First-principles data

DFT-LDA predicts that Sr₃MgO₄ (Cmmm, No. 65) has an ε_∞ (isotropic average) of 3.910 and a n_∞ (orientational average) of 1.978.

DFT-LDA gives Ir4As4Te3Se (R3) (remark: doubtful) an ε_∞ (isotropic average) of 19.64 and a n_∞ (orientational average) of 4.432.